First-principles data

compound & symmetry & functional & magnetic moment [μB/atom] \\
\hline
Li3NbO4 & C2/m & r2SCAN meta-GGA & 0.00 \\